Computed values

We ran TASK on r2SCAN geometries on MgZnO2 (space group 26, Pmc2₁) with an Sb concentration of 6.6×10²⁰ cm⁻³ on Zn sites (3.12% of them) (chemically ordered alloy, supercell of neutral dopants, lattice constants from undoped r2SCAN, m dopant site, SOC not included) (remark: not checked against measurements; another form is close in energy, and other methods may prefer it) and found that its energy shift upon doping of the lowest component of the split valence band maximum is -0.075 eV, its Bloch spectral weight of the lowest level of the split VBM is 35 %, its doping-induced shift of the second-lowest sublevel of the split valence band edge is 0.031 eV and its spectral weight w of the second-lowest-lying state split from the VB edge is 57 %.